Simulation summary

Task: estimate the PET-MAD-S 1.6 (machine-learned potential) result for Pb4 S5 Se2 Sn3 (R3m) ((0001) biaxial strain, ε = -2%).
Answer: E_strain 4.571 meV atom⁻¹ and mean in-plane normal stress in the tension-positive convention -1.361 GPa

Task: estimate the DFT-PBEsol result for As2 Ga2 In1 Sb1 (Imm2) ((001) biaxial strain, ε = -2%).
Answer: E_strain 6.029 meV atom⁻¹ and mean in-plane normal stress in the tension-positive convention -1.882 GPa

Q: What does DFT-PBE give for In1 N4 Sc3 (R-3m) (uniaxial strain ε = -0.75% along [1-100])?
A: The E_strain is 0.765 meV atom⁻¹ and the uniaxial stress σ (positive in tension) is -2.590 GPa.

Task: estimate the PET-OMAD-S+D3(BJ) (machine-learned potential) result for a two-dimensional crystal of Bi4 Se1 Te5 (ΔL/L_0 = +3.6% along the in-plane direction orthogonal to a shortest lattice vector, other dimensions clamped).
Answer: E_strain 5.743 meV atom⁻¹ and uniaxial membrane stress (negative in compression) 1.591 N/m